Computed values

According to HSE06 hybrid DFT, N on O's site in amorphous In-Ga-Zn oxide (In:Ga:Zn = 1:1:4) (at an O site originally bonded to Ga at 1.83 Å, Zn at 1.98 Å, In at 2.05 Å) (remark: a learned potential made the glass; not checked against measurements, and a related check on crystals missed; a single hole may be bound too weakly; one site in one model; includes a lasting rearrangement of the glass) has a correlation energy U including structural relaxation of -0.30 eV.
At the RPBE level, InN (P63mc, hexagonal) (wurtzite-type, sheared along [-12-10] on (10-10) with the remaining stresses relaxed to zero) shows a true shear stress at a shear strain of 1.4% of 0.74 GPa, a true shear stress at a shear strain of 3.5% of 1.84 GPa, a true shear stress at a shear strain of 7% of 3.61 GPa, a true shear stress at a shear strain of 10.5% of 5.22 GPa, a true shear stress at a shear strain of 14% of 6.65 GPa and a true shear stress at a shear strain of 17.5% of 7.76 GPa.
According to PBEsol at r2SCAN's lattice, a beryllium-on-carbon substitution (BeC) in 4H-SiC (P63mc, hexagonal) (4H polytype, charge -1, C1 but nearly C3v symmetry) has a mean separation of the defect's beryllium atom from 4 neighbouring silicon atoms of 1.994 Å.
According to HSE06 hybrid DFT, a zirconium–silicon defect pair (ZrAl–SiAl) in wurtzite AlN (charge +1, spin 1/2, about C1 symmetry, nucleus: Al with 4 N at 1.86 to 1.95 Å, 3.27 Å from the atom with the most spin) (remark: the isotropic part lacks core polarization) has a ²⁷Al isotropic hyperfine coupling constant of 12.8 MHz and a ²⁷Al anisotropic hyperfine constant b (A∥ = a + 2b) of 1.41 MHz.
According to LAK on r2SCAN geometries, an O atom (bonded to 2 In and 1 Ga; 3.68 Å from the defect) at interstitial H (charge -1; as a hydroxyl; nearest metals Zn at 2.4 Å, In at 2.6 Å, In at 2.7 Å, In at 3.0 Å and In at 3.3 Å) in In-Ga-Zn oxide (amorphous, 4:1:1 metal atomic ratio) (remark: such values missed their lab check; a learned potential made the glass; metals trap two of the electrons, and in HSE06 such forms are almost never as stable as charge +1; includes a lasting rearrangement of the glass) has a ¹⁷O NMR quadrupolar coupling parameter C_Q of 3.99 MHz.
According to LAK on r2SCAN geometries, a Ga atom (with a share of the trapped electrons; neighbours O at 1.78, 1.93 and 1.94 Å; nearest metal Ga at 2.39 Å; 2.5 Å from the defect) at an O vacancy holding one H (charge -1; as H on metal; the missing O was bonded to 3 Ga; nearest metals Ga at 1.9 Å, Ga at 2.2 Å, Ga at 2.5 Å, Ga at 2.5 Å and Ga at 2.9 Å) in amorphous InGaO_x (In/Ga = 1/2) (remark: such values missed their lab check; a learned potential made the glass; metals trap two of the electrons, and in HSE06 such forms are almost never as stable as charge +1; includes a lasting rearrangement of the glass) has a nuclear quadrupole coupling constant C_Q of ⁷¹Ga of -28.8 MHz and an asymmetry parameter of the nuclear quadrupole interaction of 0.09.
According to PW6B95-D3(BJ)//ωB97X-D3(BJ), the gas-phase ligand exchange SiHCl3 + Ga(CH3)3 → SiHCl2CH3 + Ga(CH3)2Cl (remark: not checked against measurements) has a singlet TS enthalpy relative to isolated reactants (T = 298 K) of 84.2 kJ mol⁻¹.
According to PBEsol + spin-orbit coupling + Landauer transport, the Σ57 (445)[1-10] symmetric tilt grain boundary in bcc W (remark: the same calculation in r2SCAN missed its lab check) has a RA of 1.43 fΩ m², a mean electron reflection probability of 53.1 % and a Landauer conductance per unit area of 0.3717 ×10¹⁵ S/m².
According to r2SCAN meta-GGA, Ta on Zr's site next to a vacancy of O in monoclinic ZrO2 (P21/c) (charge -3, on the O site with 3 Zr at 2.05 to 2.16 Å, atom: Zr with 6 O at 2.14 to 2.53 Å and 1 Ta at 2.77 Å, 1.9 Å from the defect) has a net Bader charge on Zr in the ground state of 1.93 e and a change in Zr Bader charge relative to the perfect crystal of -0.73 e.
At the ωB97M-V//ωB97X-D3(BJ) level, gaseous S(NEtMe)2 (name: bis(ethylmethylamido)sulfur) (remark: not checked against measurements; the ion is at best metastable) shows an adiabatic electron affinity (AEA) with the anion as a loose complex of fragments of -0.42 eV and an anion VDE (anion is a weakly bound complex of fragments) of 1.97 eV.
At the GGA-PBEsol level, the band of the bend of OH bonded to Ga (mixed with the bend of OH bonded to two Zn; one mode per cell) at the reacting site before the step O-AlCl2* + H2O → O-AlCl(OH)* + HCl (earlier: AlCl3 monomer binds at O-H and loses Cl as HCl) on amorphous InGaZnO4 surface with 6.9 OH groups per nm² (cell area 1.2 nm²) (remark: not checked against measurements; one small patch, and a learned potential made the glass; rough, from few k-points) shows an in-plane infrared intensity I_x + I_y per cell of 7.8 km/mol.
At the HSE06 on r2SCAN+rVV10 geometries level, P21/c HfO2 with 6.25% of the cations replaced by Sc and 3.12% by W (0 GPa, Hf29Sc2WO64 quasirandom supercell, single configuration) (remark: not checked against measurements) shows a shift of the highest occupied level from its position in the polar Pca2_1 phase, using anion alignment of 0.04 eV and a conduction-band offset relative to the polar Pca21 phase (anion-aligned) of -0.10 eV.
At the DD-r2SCAN level, an aluminum-on-titanium substitution (AlTi) in rutile TiO2 (overall spin moment 2 μB when the defect charge is +1, 1 μB when it is 0) (remark: the carrier changes its orbital on the way; depends on the cell's size; from an extrapolated curve; such barriers missed their lab check, and real ones can be far lower) shows a classical barrier for electron capture at charge state +1 (configuration-coordinate diagram) of 0.57 eV and a Marcus barrier height for electron trapping at the defect with charge +1 of 0.62 eV.
At the HSE06 hybrid DFT level, an indium-on-aluminum substitution (InAl) in corundum (Al2O3) (overall spin moment 1 μB when the defect charge is +1, 0 μB when it is 0) (remark: from an extrapolated curve; such values missed their lab check) shows a relaxation energy in charge state +1, from the equilibrium geometry of charge state 0 of 0.99 eV and a Huang–Rhys factor in charge state +1, starting from the geometry of charge state 0 of 16.
According to rev-vdW-DF2, NH3 adsorbed on Al-terminated Ni2Al3(10-11) (remark: this method missed its lab check on binding energies) has a free energy of adsorption with harmonic vibrational contributions at 200 °C and 10 Pa of 0.00 eV, a free energy of adsorption with harmonic vibrational contributions at 300 °C and 10 Pa of 0.21 eV and a free energy of adsorption with harmonic vibrational contributions at 400 °C and 10 Pa of 0.42 eV.
According to transition-state theory on rev-vdW-DF2 on r2SCAN+rVV10 geometries, one NO molecule in porous low-k organosilicate glass (SiCOH) with two methyl groups per three Si atoms (simulated as Si27C18O45H54) (remark: not checked against measurements; the glass is a bond-switching model; the search can miss sites where the gas takes an electron or reacts; uncertain by an order of magnitude or more; a real film may be far more permeable; in some cells the top is approximate, as no saddle converged, or a lower path may be missing) has a 5-cell median of log₁₀ permeability at 25 °C in the dilute limit, with permeability in mol·m/(m²·s·Pa) of -11.3, a 5-cell median of log₁₀ permeability at 200 °C in the dilute limit, with permeability in mol·m/(m²·s·Pa) of -11.9 and a 5-cell median of log₁₀ permeability at 400 °C in the dilute limit, with permeability in mol·m/(m²·s·Pa) of -12.1.
At the r2SCAN meta-GGA level, As on N's site next to interstitial Be in wurtzite GaN (P63mc) (charge +2, atom: Be with 3 N at 1.71 Å and 6 Ga at 2.27 to 2.59 Å, part of the defect) shows a net Bader charge on Be in the ground state of 1.68 e.
According to r2SCAN-D4//ωB97X-D3(BJ), gaseous Cr(CO)5(NCMe) (name: (acetonitrile)pentacarbonylchromium) (remark: not checked against measurements) has an anion VDE (anion is a weakly bound complex of fragments) of 3.00 eV.
At the HISS level, a chromium-on-boron substitution (CrB) in BN (F-43m, cubic) (overall spin moment 2 μB when the defect charge is +1, 3 μB when it is 0) (remark: such values missed their lab check) shows a classical (Franck-Condon) emission energy for radiative electron capture at charge +1 of 2.99 eV, an E_abs for electron photoemission to the conduction band from q = 0 (vertical) of 4.42 eV, an E_em^vert (h⁺ capture, initial q = 0) of 2.24 eV and an E_abs for hole photoemission to the valence band from q = +1 (vertical) of 3.66 eV.
At the r2SCAN+rVV10 level, one niobium atom on an unsupported, defect-free monolayer of 1T-ZrS2 (activated state for permeation through the membrane) shows an absolute out-of-plane displacement from the sheet mid-plane of 0.02 Å and a Hirshfeld magnetic moment of Nb of 0.01 Bohr magnetons.
At the r2SCAN+rVV10 level, restructured clean β-Si3N4(0001) after a surface uptake of 4.7 HF nm⁻² (1.50 nm² surface cell) (remark: a rebuilt layer, which a real surface needn't reach) shows a mean Bader charge before modification of surface N bonded to 1 H of the added atoms of -2.34 e, a mean net atomic charge (Bader) after modification, surface N with 1 added H neighbours of -2.01 e, an average initial length of the N–Si back bonds left unbroken by the modification, for surface N atoms that bond to 1 added H of 1.744 Å and a final mean length of surviving N–Si back bonds at surface N coordinated by 1 added H of 1.705 Å.
At the PBEsol on r2SCAN+rVV10 geometries level, perovskite BaZrO3 with 1 substitutional Ga_Zr and 1 interstitial H in 8 formula units (most stable of the arrangements considered, mechanically free, symmetry Pm, pseudocubic a, b, c from shortest to longest) (remark: not checked against measurements; its symmetry isn't settled) shows an avg. H Born effective charge (BEC, aa component) of 0.72 e, an average Born dynamical charge of H along b of 0.37 e and an average Born effective charge of H along the c axis of 0.82 e.
At the r2SCAN+rVV10 level, the reaction Al(OiPr)2* + F* → AlF(OiPr)2(g) at the added Al atom (originally bonded to 5 F) on defective α-AlF3(01-12) surface with one AlF3 added as an ad-unit (1.92 nm² surface cell) (remark: not checked against measurements) shows an E_des of the etch product of 4.71 eV.
According to r2SCAN on HSE06 geometries, a titanium–magnesium defect pair (TiHf–MgHf) in HfO2 (Pca21, orthorhombic) (charge -1, spin 1/2, about C1 symmetry, nucleus: Hf with 7 O at 2.03 to 2.27 Å, 2.24 Å from the atom with the most spin) (remark: this charge is never the stable one; the electron may be partly the host's own; the isotropic part lacks core polarization) has an isotropic component of the ¹⁷⁷Hf hyperfine tensor of -16.1 MHz and a ¹⁷⁷Hf anisotropic hyperfine parameter b (A∥ = a + 2b) of -0.64 MHz.